Simulation summary

At the SevenNet-l3i5 (machine-learned potential) level, CsNaCd2Sb2 (P-3m1) shows an average volume per atom of 33.9 A^3/atom.